First-principles data

Compound, Method, Calculated E_gap [eV], lab value
α-GeS, HSE03, 1.51, band gap = 1.77 eV (298 K)